When neutral Se on the Ni site (Se_Ni) (10-fold site) in a sheet of Ni5AlSe2 (32-atom cell) is calculated with GGA-PBEsol, the DOS within ~0.4 eV of EF is 0.554 states/eV per atom. We ran MGGAC on ScCo2NiC (P4/mmm) and found that its DOS within ~0.4 eV of EF is 0.617 states/eV per atom. When SrPdSn3 (I4mm) is calculated with optB88-vdW, the DOS within ~0.4 eV of EF is 0.323 states/eV per atom. We ran GGA-PBEsol on Ca2Rh4InSb3 (P-4m2) and found that its DOS within ~0.4 eV of EF is 0.574 states/eV per atom. We ran r²SCAN on Hf substituting for Zr (next to 3 Si and 4 Zn) in Zr2ZnSi (C2) (1 in 14) and found that its DOS within ~0.4 eV of EF is 0.586 states/eV per atom. When Nb3Si2 (P4/mbm) is calculated with HSE12, the DOS within ~0.4 eV of EF is 0.400 states/eV per atom. We ran r²SCAN on a neutral Lu-site vacancy (V_Lu) in LuRhSn (P31m) (27-atom cell) and found that its DOS within ~0.4 eV of EF is 0.536 states/eV per atom. We ran GGA-PBEsol on a neutral Ba self-interstitial (Ba_i) in Ba2ScRuO6 (Fm-3m) (30-atom cell) (remark: not the ground state; doubtful: the moment doesn't fit the electron count, so bands are partly filled on this k-mesh) and found that its DOS within ~0.4 eV of EF is 0.308 states/eV per atom, its spin polarization near EF is -6.89 %, its net magnetic moment of the simulation cell (spin only) is 6.747 μ_B and its highest spin moment of any atom is 1.373 μ_B. When La2PdCu3Sn4 (C222) is calculated with r2SCAN+SOC, the DOS within ~0.4 eV of EF is 0.421 states/eV per atom. When a neutral Si-site vacancy (v_Si) (site 1 of 8) in TiV2WSi8 (P2) (36-atom cell) is calculated with GGA-PBEsol, the DOS within ~0.4 eV of EF is 0.439 states/eV per atom. When neutral Sn on the Ti site (Sn_Ti) (8-fold site) in Ti5Sn3O (P63/mcm) (36-atom cell) is calculated with LDA, the DOS within ~0.4 eV of EF is 0.728 states/eV per atom. When KLiTiCrSe4 (P2/m) is calculated with GGA-PBEsol, the DOS within ~0.4 eV of EF is 0.413 states/eV per atom, the spin polarization near EF is 66.64 % and the highest spin moment of any atom is 2.807 μ_B. We ran rVV10 on a Pb dopant on an Al site (Pb_Al) (next to 7 Al, 3 Ir and 1 Ti) in TiIr2Al8 (Immm) (4.17% Pb) (remark: doubtful: the average over energy may be far from the value at the Fermi level itself, and can even change the other way) and found that its DOS within ~0.4 eV of EF is 0.299 states/eV per atom. When Ca2Pt2In3Sn (Cm) is calculated with HSE12s, the DOS within ~0.4 eV of EF is 0.304 states/eV per atom. We ran GGA-PBEsol on a neutral Zr-site vacancy (V_Zr) (site 1 of 3) in YZr5Zn6 (Immm) (24-atom cell) and found that its DOS within ~0.4 eV of EF is 0.846 states/eV per atom. When a Sn dopant on an Al site (Sn_Al) in Zr2V3Al (R-3m) (1 in 4) is calculated with GAM, the DOS within ~0.4 eV of EF is 1.632 states/eV per atom.